r²SCAN+rVV10 gives the etch step F2(g) → F (on a further Si and a further Si) + F (on the site's neighbour Si), with the surface's Si-Si parted (the first reaction of F2 near the Si-Si dimer bond of (*O)2(*SiF)SiF; O inserted in two of its back bonds) on F/Si(100)-(2×1) with F-Si-Si-F dimers (1.18 nm² cell) (remark: so low a frequency is only rough) a lower-bound value of the transition structure's imaginary frequency of 61 cm-1.

r²SCAN+rVV10 gives the reaction O-H* + SiH3(NSi2H6) → O-SiH2(NSi2H6)* + H2 (first ligand exchange) on amorphous SiO2 with a surface OH concentration of 4.1 per nm² (1.45 nm² cell) (remark: one patch of a glass that a learned potential made) a lower bound on the imaginary mode frequency at the first-order saddle point of 806 cm-1.